PET-MAD-S 1.6 (machine-learned potential) gives Zr5HfC (space group Cm) a polycrystalline shear wave velocity of 2.684 km/s and a Debye temperature ΘD from the average sound velocity of 321.2 K.

HSE06 gives NbTaZr2Ge2 (space group Immm) (biaxially strained by -3% in the (001) plane) a lowest optical phonon frequency at Γ (imaginary shown as negative) of 129.3 cm⁻¹.

TASK gives MoW3S5Se3 (space group P3m1) (+1.6% axial strain along [11-20] at fixed cross-section) a theoretical minimum vertical band gap of 1.163 eV.

LDA gives SnAlRe (space group I4mm) a volume of 16.0 Å³ per atom.

MACE-MPA-0 (machine-learned potential) predicts that PtHf3S7Te (space group R3m) (remark: without LO-TO splitting) has a maximum zone-center phonon frequency (no LO-TO splitting) of 316 cm⁻¹.

MACE-MPA-0 (machine-learned potential) predicts that NbZrTa8 (space group P-1) has a polycrystalline shear wave velocity of 1.291 km/s and a Debye temperature ΘD from the average sound velocity of 164.5 K.

r²SCAN predicts that Ta4W2Ti3 (space group P-3m1) (on the lattice of Ta4W2Mo3) has a D(E) averaged from about 0.2 eV below to about 0.2 eV above EF of 1.366 states/eV per atom.

DD-r2SCANH predicts that ordered Sc0.5Ga0.5N (space group Cm) (uniaxial strain ∥ [010]: +1%) has a theoretical energy band gap of 3.30 eV.